Simulation summary

We ran DFT-PBE on a (110)-oriented surface of hafnium disulfide (HfS2) (I-42d, #122) (5.8 Å thin film) (remark: doubtful: the cells may differ in a second way, such as a distortion that only some of them made, so their differences needn't come from the stated change) and found that its electron affinity χ is 4.62 eV.
When an ultrathin sheet of PbSnO2Cl2 (Pc, #7) (layer count 2) is calculated with optB88-vdW, the electron affinity χ is 5.13 eV.